Calculations on S on O's site next to interstitial Cu in α-quartz SiO2 (space group P3221) (charge 0, spin 1/2, about C1 symmetry, nucleus: Cu with 2 O at 2.15 to 2.22 Å, 1 S at 2.22 Å and 1 Si at 2.26 Å, part of the defect and with the most spin) with hybrid DFT (HSE06) (remark: transition-metal guests' couplings missed their lab check; this charge is never the stable one; much of the isotropic part may be the PAW potential's error; the orbital term is left out, and may be large) yield a principal value of A(⁶³Cu) closest to zero of 1176 MHz, an intermediate-magnitude principal value of the ⁶³Cu hyperfine tensor of 1280 MHz, a largest-magnitude principal value of the ⁶³Cu hyperfine tensor of 1438 MHz and a core-shell contribution to the ⁶³Cu isotropic HFCC of -9.96 MHz.